First-principles data

Q: What does r²SCAN give for monoclinic Sc$_{3}$Zn$_{2}$Al$_{2}$ [C2/m]?
A: The calculated band gap is 0.0 eV.

Task: estimate the HSE result for cubic Hf(BH$_{4}$)$_{4}$ [P$\bar{4}$3m].
Answer: calculated band gap 6.7 eV

Task: estimate the r2SCAN+rVV10 result for monoclinic Rb$_{3}$AcNp$_{2}$S$_{6}$ [C2/m].
Answer: calculated band gap 0.8 eV

Task: estimate the r2SCAN+U result for monoclinic KCuPuBr$_{5}$ [C2/c].
Answer: calculated band gap 1.0 eV

Q: What does r2SCAN+rVV10 give for monoclinic Rb$_{2}$Ag$_{2}$NpS$_{4}$ [C2/m]?
A: The calculated band gap is 1.0 eV.

Task: estimate the HSE result for rhombohedral Rb$_{3}$PaNp$_{3}$S$_{8}$ [R$\bar{3}$m].
Answer: calculated band gap 1.4 eV

Task: estimate the HSE result for NaMnNpBr6 [P-31c].
Answer: calculated band gap 3.8 eV

Q: What does HSE give for SrPdZrTe3 [P21/m]?
A: The calculated band gap is 0.0 eV.